Calculated properties

CrPtPd6 [P4/mmm], Au substituting for Pt, 1 in 4 / rev-vdW-DF2 (remark: doubtful: it includes the strain energy of another functional's geometry) / substitution energy: -0.11 eV
rhombohedral GaRu4Zr3 [R-3m, No. 166], indium incorporated on the gallium sublattice, 1 in 4 / rev-vdW-DF2 (remark: doubtful: it includes the strain energy of another functional's geometry) / substitution energy: 0.55 eV